{"formula": "Hf4RhIn intermetallic", "sg": "P4/mmm, #123", "xc": "DFT (r2SCAN)", "remark": "without LO-TO splitting", "top optical phonon [cm⁻¹]": 170}
{"formula": "lutetium copper oxide Lu3CuO6", "sg": "P-1, #2", "xc": "rev-vdW-DF2", "remark": "doubtful: it includes the strain energy of another functional's geometry", "energy of formation [eV per atom]": -2.98}
{"formula": "K2TlAsF6", "sg": "R3, #146", "xc": "SevenNet-l3i5 (machine-learned potential)", "remark": "without LO-TO splitting", "top optical phonon [cm⁻¹]": 445}
{"formula": "ReMoS3Te", "sg": "P3m1, #156", "case": "pressure: 1.5 GPa", "xc": "rVV10", "density of states within about 0.2 eV of the Fermi level [states/eV per atom]": 0.393}
{"formula": "AlB3N4", "sg": "P-43m, #215", "case": "pressure: 16 GPa", "xc": "GFN1-xTB (tight binding)", "volume [Å³ per atom]": 6.9}
{"formula": "La3CoSn intermetallic", "sg": "Pm-3m, #221", "case": "ε_biax = -1.6% in the (111) plane", "xc": "HISS+SOC", "computed band gap [eV]": 0.00}
{"formula": "In2Al2As3P", "sg": "Pmm2, #25", "xc": "evGW0@r²SCAN", "computed smallest direct gap [eV]": 1.838}
{"formula": "ScAuAg intermetallic", "sg": "I4mm, #107", "xc": "HSEsol", "volume [Å³ per atom]": 17.9}